DFT results

Formula	Space group	Functional	Result
WRu2Zn	P4/mmm	DFT-r2SCAN	shortest Ru–Zn distance 2.64 angstrom; shortest W–Ru distance 2.64 angstrom
monoclinic Mg2Pd3P2 (magnesium palladium phosphide)	C2/m, No. 12	DFT-r2SCAN	shortest Pd–P distance 2.34 angstrom; shortest Mg–P distance 2.76 angstrom
monoclinic intermetallic Ca8AgIn2	C2/m, No. 12	DFT-r2SCAN	shortest Ca–Ag distance 3.18 angstrom; shortest Ca–In distance 3.21 angstrom
monoclinic Y6SnTe3Se2	C2/m, No. 12	r2SCAN+rVV10	shortest Y–Se distance 2.89 angstrom; shortest Y–Sn distance 2.96 angstrom; shortest Y–Te distance 3.09 angstrom
rhombohedral BaBi2SnS6 (barium bismuth tin sulfide)	R3, No. 146	r2SCAN+rVV10	shortest Sn–S distance 2.58 angstrom; shortest Bi–S distance 2.72 angstrom; shortest Ba–S distance 3.02 angstrom
monoclinic Cs3Bi2P3S12	P2_1/c, No. 14	r2SCAN+rVV10	shortest P–S distance 1.98 angstrom; shortest Bi–S distance 2.68 angstrom; shortest Cs–S distance 3.42 angstrom
monoclinic C14H18Cl2N2O2Ti	Cc, No. 9	r2SCAN+rVV10	shortest H–C distance 1.08 angstrom; shortest N–C distance 1.34 angstrom; shortest C–O distance 1.39 angstrom; shortest Ti–O distance 1.77 angstrom; shortest Ti–Cl distance 2.35 angstrom
tetragonal intermetallic LaScPd6	P4/mmm, No. 123	DFT-r2SCAN	nearest-neighbour spacing d(Pd–Pd) 2.79 angstrom; shortest Sc–Pd distance 2.79 angstrom; shortest La–Pd distance 2.90 angstrom
cubic AgZr2Se4 (silver zirconium selenide)	Fd-3m, No. 227	r2SCAN+rVV10	shortest Ag–Se distance 2.56 angstrom; shortest Zr–Se distance 2.71 angstrom
C16H20N8O8Zn	P-1	r2SCAN+rVV10	shortest O–H distance 0.97 angstrom; shortest N–H distance 1.03 angstrom; shortest C–H distance 1.08 angstrom; shortest C–O distance 1.25 angstrom; shortest C–N distance 1.33 angstrom; shortest Zn–N distance 2.11 angstrom
orthorhombic intermetallic CaZn3In	Cmme, No. 67	DFT-r2SCAN	nearest-neighbour spacing d(Zn–Zn) 2.44 angstrom; shortest Zn–In distance 2.75 angstrom; shortest Ca–Zn distance 3.13 angstrom
monoclinic tetrafluorophosphorane (PHF4)	P2_1/c, No. 14	r2SCAN+rVV10	shortest P–H distance 1.38 angstrom; shortest P–F distance 1.54 angstrom
tetragonal intermetallic NbV2Pt9	P4/mmm, No. 123	DFT-r2SCAN	shortest V–Pt distance 2.73 angstrom; nearest-neighbour spacing d(Pt–Pt) 2.77 angstrom; shortest Nb–Pt distance 2.78 angstrom
tetragonal intermetallic BaAg4Al9	I4/mcm, No. 140	DFT-r2SCAN	shortest Ag–Al distance 2.68 angstrom; nearest-neighbour spacing d(Al–Al) 2.71 angstrom; shortest Ba–Al distance 3.69 angstrom
rhombohedral Cu2Au4AlSb (copper gold aluminum antimonide)	R-3m, No. 166	DFT-r2SCAN	shortest Au–Al distance 2.67 angstrom; shortest Cu–Au distance 2.67 angstrom; shortest Au–Sb distance 2.93 angstrom
monoclinic Na3Cd2PtO6 (sodium cadmium platinum oxide)	C2/m, No. 12	DFT-r2SCAN	shortest Pt–O distance 2.00 angstrom; shortest Cd–O distance 2.30 angstrom; shortest Na–O distance 2.33 angstrom